Simulation summary

With r2SCAN on HSE06 geometries, we obtain for a Si dopant on an Y site complexed with interstitial H in cubic yttrium(III) oxide (+1 charge state, spin-1/2, at the Y site with 6 O neighbors at an average distance of 2.28 Å, near-C1 symmetry) (remark: this charge is never the stable one) a net spin magnetization summed over all H sites of 0.24 electrons, a net spin magnetization summed over all O sites of 0.36 electrons, a net spin magnetization summed over all Si sites of 0.37 electrons and a net spin magnetization summed over all Y sites of 0.02 electrons.

Calculations on a Sr dopant on a Hf site complexed with interstitial H in ferroelectric orthorhombic hafnium dioxide (spin-1/2 center with charge 0 and roughly C1 symmetry) with DD-PBE0 on HSE06 geometries (remark: this charge is never the stable one; the electron may be partly the host's own) yield a net spin magnetization summed over all H sites of 0.00 electrons, a net spin magnetization summed over all Hf sites of -0.02 electrons, a net spin magnetization summed over all O sites of 1.00 electrons and a net spin magnetization summed over all Sr sites of 0.02 electrons.